DFT results

Task: estimate the PW6B95-D3(BJ)//ωB97X-D3(BJ) result for the gas-phase protolysis PtH(CH3)(cod) + H2 → PtH2(cod) + CH4 (cod: 1,5-cyclooctadiene) (remark: the same calculation in ωB97M-V missed its lab check on activation energies).
Answer: TS enthalpy at 298 K relative to separated reactants (singlet pathway, step 1 of 2) 92.7 kJ mol⁻¹

Q: What does PBE0-D3(BJ)//ωB97X-D3(BJ) give for the exchange reaction Co(CH2CHCH2)(CO)3(g) + TiCl4(g) → CoCl(CO)3(g) + Ti(CH2CHCH2)Cl3(g) (remark: not checked against measurements)?
A: The TS enthalpy at 298 K relative to separated reactants (singlet pathway, step 2 of 2) is 90.2 kJ mol⁻¹.